C8H13N3O5 [#4] / r²SCAN+rVV10 / CBM effective mass 12.00 m0
AgIn2Zn [#38] / r²SCAN / C11 81.8 GPa / C12 45.3 GPa / C13 52.7 GPa / C22 59.6 GPa / C23 52.8 GPa / C33 114 GPa
Br2CdF2K2 [#139] / r²SCAN+rVV10 / energy above the convex hull 0.0 meV/atom / cohesive energy per atom 3.36 eV/atom / ρ_calc 3.98 g/cm^3
BaCuPt2 [#160] / r²SCAN / unscreened plasma energy of the conduction electrons 4.25 eV / lowest of the three principal unscreened plasma energies 2.51 eV / position of the lowest plasmon resonance 20.79 eV / αs (opaque sample) 50 % / T_vis of a 10 nm film 40 % / width of the energy range where the principal components of Re ε differ in sign 0.05 eV
As2La2Mg [#127] / r²SCAN+rVV10 / electric field gradient Vzz at La -10.6 ×10²¹ V/m² / electric field gradient asymmetry η at the lanthanum nucleus 0.12 / size of the La NMR quadrupolar coupling CQ 53.0 MHz / highest nuclear quadrupole resonance frequency of lanthanum 11.3 MHz / electric field gradient Vzz at Mg -0.93 ×10²¹ V/m² / electric field gradient asymmetry η at the magnesium nucleus 0.00
ordered Ba0.75Ca0.25Au [#123] / r²SCAN / interband ε2 at 3 eV 7.6 / interband ε2 at 5 eV 5.5
As3La8NSe4 [#166] / r²SCAN+rVV10 / ρλ along the worst axis 32.7 ×10⁻¹⁶ Ω m²
As2Se2Te [#12] / r²SCAN+rVV10 / C44 29.3 GPa / C55 19.5 GPa / C66 13.1 GPa / C15 -2.8 GPa / C25 7.8 GPa / C35 -6.6 GPa